[r²SCAN] Mo₃Mn gate on Al₂O₃ (remark: a learned potential made the glass; this method failed a lab check: effective work function on HfO₂): EWF = 3.867 eV
[r²SCAN] crystalline Re gate on Al₂O₃, with 4.5 O/nm² at the interface (remark: a learned potential made the glass; this method failed its lab check): EWF = 4.903 eV